Computed values

When CdGeP2 (I-42d) is measured, the band gap is 1.8 eV (chalcopyrite, 298 K). MS0 predicts that chalcopyrite CdGeP2 (I-42d, No. 122) has a computed largest Eg near the Fermi energy of 1.417 eV and a computed occupied-unoccupied gap of 1.417 eV.